Calculated properties

compound; symmetry; method; formation energy from the elements [eV/atom]; expt.
rock-salt lanthanum monosulfide; -; r2SCAN+D3; -2.48; formation enthalpy = -472 kJ/mol (298 K, solution calorimetry)
CuNb₃O₈; P2₁/c; PBE; -2.34; -
α-sodium tetraborate; -; revPBE+D3; -2.29; formation enthalpy = -786.4 kcal/mol (β, triclinic)
zinc-blende copper(I) chloride; F4̄3m; r2SCANh; -0.65; formation enthalpy = -32.5 kcal/mol (298 K)